Calculated properties

According to r²SCAN+rVV10, the reaction O-H* + HfCp(NMe2)3 → O-Hf(C5H5)(NMe2)2* + HNMe2 (HfCp(NMe2)3 = (cyclopentadienyl)tris(dimethylamido)hafnium) at a full inhibitor layer of bis(dimethylamino)dimethylsilane (bound by SiMe2(NMe2)2 + H* → SiC4H12N* + C2H7N; 2.1 per nm²) on amorphous SiO2 with 4.1 OH per nm² (1.45 nm² cell) (remark: an unconfirmed saddle; one patch of a glass that a learned potential made; the slab has a lower form) has a Bader atomic charge of the O atom taking part in the reaction, at the transition state of -1.58 e, a Bader atomic charge of the H atom taking part in the reaction, at the transition state of 0.46 e, a Bader atomic charge of the Hf atom taking part in the reaction, at the transition state of 2.37 e and a Bader atomic charge of the N atom taking part in the reaction, at the transition state of -1.19 e.